At the r2SCAN+rVV10 level, monoclinic C16H16N2O4Zn (space group P2/c) shows an average Bader volume of N of 14.4 Å^3, an average Bader volume of H of 6.1 Å^3, an average Bader volume of Zn of 11.7 Å^3, an average Bader volume of C of 10.0 Å^3 and an average Bader volume of O of 17.8 Å^3.

At the r2SCAN+rVV10 level, triclinic C6H11ClNO2Rh (space group P-1) shows an average Bader volume of N of 9.2 Å^3, an average Bader volume of H of 6.5 Å^3, an average Bader volume of Rh of 18.8 Å^3, an average Bader volume of C of 9.3 Å^3, an average Bader volume of O of 19.9 Å^3 and an average Bader volume of Cl of 32.0 Å^3.